DFT results

Formula, Space group, Functional, cv at 298 K [kJ/(kg K)]
CaZnCo₂F₈, "Cmmm, No. 65", r2SCAN+U, 0.689